{"compound": "Ga7AlAs8", "space_group": "F-43m, #216", "system": "P_Al center, ordered alloy", "method": "DD-RSH-CAM", "remark": "spin-orbit coupling matters here, and is left out", "double donor level (+2/+1) above Ev [eV]": 0.74, "double donor level (+2/+1) below Ec [eV]": 0.97, "donor level (+1/0) above Ev [eV]": 1.07, "donor level (+1/0) below Ec [eV]": 0.64}
{"compound": "beta-Ga2O3", "space_group": "C2/m, #12", "system": "K_Ga center, Ga site in a shell of 6 O, mean radius 2.00 Å, charge states 0 and -1 with net moments of 0 μB and 1 μB respectively", "method": "DD-r2SCAN", "remark": "one charge is never the lowest (negative U)", "acceptor level (0/-1) above Ev [eV]": 2.06, "acceptor level (0/-1) below Ec [eV]": 3.48}
{"compound": "β-SiC", "system": "Cu_Si center, overall spin moment 2 μB when the defect charge is -1, 1 μB when it is -2", "method": "DD-r2SCAN", "remark": "the spin is unsure", "double acceptor level (-1/-2) above Ev [eV]": 2.13, "double acceptor level (-1/-2) below Ec [eV]": 0.47}
{"compound": "BiSbTe3", "space_group": "P2/m, #10", "system": "Pd_Sb center, ordered alloy", "method": "r2SCAN+rVV10 with HSE06 band edges", "remark": "an unsure finite-size correction; spin-orbit coupling matters here, and is left out; less sure for a partly filled d or f shell; a charge may not be stable; this method missed its lab check", "transition level (-1/-3) above Ev [eV]": 0.47, "transition level (-1/-3) below Ec [eV]": 0.14}
{"compound": "monoclinic HfO2", "system": "Sr_Hf–Ti_Hf pair, lowest-energy configuration for each charge state", "method": "r²SCAN", "remark": "the pair may not be bound; not checked against measurements", "triple acceptor level (-2/-3) above Ev [eV]": 3.95, "pressure coefficient of the energy separation from the VBM up to the (-2/-3) level [meV/GPa]": 22, "d[EC − ε(-2/-3)]/dP [meV/GPa]": -16}
{"compound": "zincite (ZnO)", "system": "N_O–H_i pair, spin state with total moment 1 μB for defect charge +1 and 0 μB for defect charge 0, metastable form of the defect at charge +1", "method": "DD-r2SCAN", "donor level (+1/0) above Ev [eV]": 0.81, "donor level (+1/0) below Ec [eV]": 2.54}
{"compound": "MgAl2O4 spinel", "space_group": "Fd-3m, #227", "system": "Li_i center", "method": "r2SCAN with HSE06 band edges + a hydrogenic model with r2SCAN's band mass", "remark": "a lower state may be missing; the host's gap may be too narrow", "donor level (+1/0) above Ev [eV]": 7.10, "donor level (+1/0) below Ec [eV]": 0.08}
{"compound": "InAlP2", "space_group": "P-4m2, #115", "system": "Ta_Al center", "method": "r2SCAN with HSE06 band edges", "remark": "spin-orbit coupling matters here, and is left out; less sure for a partly filled d or f shell", "double donor level (+2/+1) above Ev [eV]": 0.59, "double donor level (+2/+1) below Ec [eV]": 1.67, "donor level (+1/0) above Ev [eV]": 1.14, "donor level (+1/0) below Ec [eV]": 1.13}
{"compound": "cubic BAs", "system": "Sb_B center, overall spin moment 1 μB when the defect charge is +1, 0 μB when it is 0", "method": "HSE06", "donor level (+1/0) above Ev [eV]": 1.34, "donor level (+1/0) below Ec [eV]": 0.49}
{"compound": "luzonite Ga3AlAs4", "space_group": "P-43m, #215", "system": "W_i center, ordered alloy", "method": "DD-RSH-CAM", "remark": "a lower state may be missing; spin-orbit coupling matters here, and is left out; less sure for a partly filled d or f shell; this method missed its lab check", "double donor level (+2/+1) above Ev [eV]": 0.52, "double donor level (+2/+1) below Ec [eV]": 1.37, "donor level (+1/0) above Ev [eV]": 0.98, "donor level (+1/0) below Ec [eV]": 0.91}
{"compound": "Al4Sb3As", "space_group": "P-43m, #215", "system": "Fe_i center, ordered alloy", "method": "r2SCAN+rVV10 with HSE06 band edges", "remark": "a lower state may be missing; spin-orbit coupling matters here, and is left out; less sure for a partly filled d or f shell", "donor level (+1/0) above Ev [eV]": 1.15, "donor level (+1/0) below Ec [eV]": 0.28}
{"compound": "GaAl7N8", "space_group": "Cm, #8", "system": "Re_Ga center, ordered alloy", "method": "DD-RSH-CAM", "remark": "spin-orbit coupling matters here, and is left out; less sure for a partly filled d or f shell", "donor level (+1/0) above Ev [eV]": 3.73, "donor level (+1/0) below Ec [eV]": 2.26, "acceptor level (0/-1) above Ev [eV]": 4.52, "acceptor level (0/-1) below Ec [eV]": 1.47}
{"compound": "cubic GaAs", "system": "Pd_Ga center, overall spin moment 2 μB when the defect charge is +1, 3 μB when it is 0", "method": "r²SCAN", "remark": "the spin is unsure; this method missed its lab check", "donor level (+1/0) above Ev [eV]": 0.07, "donor level (+1/0) below Ec [eV]": 0.89}
{"compound": "hexagonal GaN", "system": "Be_Ga–P_N pair, lowest-energy configuration for each charge state", "method": "r²SCAN", "remark": "not checked against measurements", "donor level (+1/0) above Ev [eV]": 0.09, "pressure coefficient of the energy separation from the VBM up to the (+1/0) level [meV/GPa]": -8, "d[EC − ε(+1/0)]/dP [meV/GPa]": 43}
{"compound": "sapphire (Al2O3)", "system": "Mg_Al center, overall spin moment 1 μB when the defect charge is 0, 0 μB when it is -1", "method": "DD-r2SCAN", "acceptor level (0/-1) above Ev [eV]": 1.73, "acceptor level (0/-1) below Ec [eV]": 8.42, "lab value": "Al2O3 (sapphire, R-3c): defect level above the valence band = 0.7 eV (single crystal, for Mg, 220 to 300 K, acceptor, thermal energy to free trapped hole, compensated crystals after UV excitation, thermal recombination kinetics)"}
{"compound": "monolayer penta-PdS2 (free-standing) containing F_S", "method": "rev-vdW-DF2", "remark": "such values missed their lab check", "acceptor level (0/-1) above Ev [eV]": 1.13, "acceptor level (0/-1) below Ec [eV]": 0.17, "defect level ε(0/-1) with respect to the vacuum level [eV]": -4.65}
{"compound": "zincblende ZnS", "space_group": "F-43m, #216", "system": "Ge_Zn center", "method": "DD-RSH-CAM", "remark": "a charge may not be stable", "double donor level (+2/+1) above Ev [eV]": 2.18, "double donor level (+2/+1) below Ec [eV]": 1.91, "donor level (+1/0) above Ev [eV]": 2.24, "donor level (+1/0) below Ec [eV]": 1.85, "acceptor level (0/-1) above Ev [eV]": 4.03, "acceptor level (0/-1) below Ec [eV]": 0.06}
{"compound": "diamond cubic Si", "space_group": "Fd-3m, #227", "system": "As_Si–Ni_i pair, overall spin moment 0 μB when the defect charge is +1, 1 μB when it is 0", "method": "DD-r2SCAN", "remark": "the pair isn't bound at some charges; depends on the cell's size", "donor level (+1/0) above Ev [eV]": 1.05, "donor level (+1/0) below Ec [eV]": 0.10}
{"compound": "diamond-cubic Ge", "space_group": "Fd-3m, #227", "system": "C_Ge–N_Ge pair, overall spin moment 1 μB when the defect charge is 0, 0 μB when it is -1", "method": "DD-r2SCAN", "acceptor level (0/-1) above Ev [eV]": 0.34, "acceptor level (0/-1) below Ec [eV]": 0.37}
{"compound": "α-TeO2", "space_group": "P41212", "system": "interstitial Ag", "method": "DD-RSH-CAM", "remark": "a lower state may be missing; less sure for a partly filled d or f shell; a charge may not be stable; the carriers may be the host's own; the host's gap may be too wide; this method missed its lab check", "triple donor level (+3/+2) above Ev [eV]": 0.13, "triple donor level (+3/+2) below Ec [eV]": 4.84}
{"compound": "Ga3AlP4", "space_group": "P-43m", "system": "interstitial Si, an ordered alloy", "method": "DD-RSH-CAM", "remark": "a lower state may be missing; the guest may have taken a host atom's site; this method missed its lab check", "transition level (+4/+2) above Ev [eV]": 0.56, "transition level (+4/+2) below Ec [eV]": 1.81, "transition level (+2/0) above Ev [eV]": 1.28, "transition level (+2/0) below Ec [eV]": 1.09}
{"compound": "c-In2O3", "system": "Ga_In–Va_In pair, lowest-energy configuration for each charge state", "method": "HSE06", "remark": "not checked against measurements", "acceptor level (0/-1) above Ev [eV]": 2.18, "pressure coefficient of the energy separation from the VBM up to the (0/-1) level [meV/GPa]": -14, "d[EC − ε(0/-1)]/dP [meV/GPa]": 51}
{"compound": "zinc-blende InP", "space_group": "F-43m", "system": "N on P's site next to P on In's site, in its lowest form at each charge", "method": "r²SCAN", "remark": "the pair may not be bound", "transition level (+2/0) above Ev [eV]": 0.38, "pressure coefficient of the energy separation from the VBM up to the (+2/0) level [meV/GPa]": 2, "d[EC − ε(+2/0)]/dP [meV/GPa]": 84}
{"compound": "monoclinic ZrO2", "space_group": "P2_1/c, #14", "system": "Au_Zr center, spin state with total moment 1 μB for defect charge -2 and 0 μB for defect charge -3, metastable form of the defect at charge -2", "method": "HSE06", "remark": "it has rearranged away from the named sites", "triple acceptor level (-2/-3) above Ev [eV]": 2.93, "triple acceptor level (-2/-3) below Ec [eV]": 2.36}
{"compound": "ferroelectric SrBi2Ta2O9", "system": "Au_Bi center", "method": "HSE06", "remark": "spin-orbit coupling matters here, and is left out; less sure for a partly filled d or f shell; the host's gap is unsure", "transition level (0/-2) above Ev [eV]": 2.49, "transition level (0/-2) below Ec [eV]": 1.27}
{"compound": "Zn4SeS3", "space_group": "P-43m, #215", "system": "Au_Zn center, ordered alloy", "method": "r2SCAN with HSE06 band edges + a polaron self-interaction correction", "remark": "spin-orbit coupling matters here, and is left out; less sure for a partly filled d or f shell; the host's gap may be too narrow; this method missed its lab check", "acceptor level (0/-1) above Ev [eV]": 1.20, "acceptor level (0/-1) below Ec [eV]": 1.84}
{"compound": "HfSiO4", "space_group": "I4_1/amd, #141", "system": "N_O–Va_O pair, lowest-energy configuration for each charge state", "method": "r²SCAN", "remark": "its two charges lie on unlike sites or axes; not checked against measurements", "double donor level (+2/+1) above Ev [eV]": 1.13, "pressure coefficient of the energy separation from the VBM up to the (+2/+1) level [meV/GPa]": -12, "d[EC − ε(+2/+1)]/dP [meV/GPa]": 37}
{"compound": "yttrium aluminum garnet (Y3Al5O12)", "system": "Se_O center", "method": "HSE06", "remark": "the host's gap may be too narrow", "transition level (+4/+2) above Ev [eV]": 1.97, "transition level (+4/+2) below Ec [eV]": 4.31, "transition level (+2/0) above Ev [eV]": 2.17, "transition level (+2/0) below Ec [eV]": 4.11}
{"compound": "MgZn3Se4", "space_group": "P-43m", "system": "C on Mg's site, an ordered alloy", "method": "DD-RSH-CAM", "double donor level (+2/+1) above Ev [eV]": 1.37, "double donor level (+2/+1) below Ec [eV]": 2.00, "transition level (+1/-1) above Ev [eV]": 2.07, "transition level (+1/-1) below Ec [eV]": 1.30, "double acceptor level (-1/-2) above Ev [eV]": 2.82, "double acceptor level (-1/-2) below Ec [eV]": 0.55}
{"compound": "isolated platinum adatom on an unsupported 2H-MoSe2 monolayer", "method": "dielectric-dependent range-separated hybrid r2SCAN", "remark": "a charge is only barely stable; such values missed their lab check", "donor level (+1/0) above Ev [eV]": 0.11, "donor level (+1/0) below Ec [eV]": 2.32, "defect level ε(+1/0) with respect to the vacuum level [eV]": -5.87}
{"compound": "interstitial Ag in OH-containing a-SiO2 at one OH group per six Si", "system": "averaged over the lowest-energy site in each cell", "method": "PBEsol on r2SCAN geometries", "remark": "not checked against measurements; the glass is a bond-switching model", "transition level (+1/-1) above Ev [eV]": 3.80}
{"compound": "an extra Ag atom in amorphous Zr2Al2O7", "system": "mean over cells' lowest sites", "method": "HSE06 on r2SCAN geometries", "remark": "not checked against measurements; a learned potential made the glass", "double donor level (+2/+1) above Ev [eV]": 1.12}